Computed values

Q: What does r2SCAN give for the (213̄0) AgNi₂Mg₃Ac₃ surface (P6̄2m) (spin-restricted)?
A: The surface energy γ is 0.83 J m⁻².

Task: estimate the PBE result for the (110) L12 Ga₃Lu surface.
Answer: surface energy γ 1.05 J m⁻²

Task: estimate the r²SCAN+rVV10 result for the (100) half-Heusler BiNiLu surface (spin-restricted) (remark: may be polar).
Answer: surface energy γ 1.54 J m⁻²

Task: estimate the r²SCAN+rVV10 result for the (112̄0) CaCs₂Te₂ surface (P3̄m1).
Answer: surface energy γ 0.13 J m⁻²